Simulation summary

## CsGaO₂ (space group I4̄2d, tetragonal), element: Ga
an NMR calculation (GIPAW in r²SCAN-L) results
largest ⁷¹Ga shielding tensor span: 15 ppm